Crystal, Space group, Case, Method, Change in net magnetic moment per vacancy [μB]
Mg2MnFe2H10, P1, neutral Mn vacancy, DFT (r2SCAN), 3
Ac5Rh2O12 (actinium rhodium oxide), "C2/m, no. 12", neutral missing O atom, DFT (r2SCAN), -2.01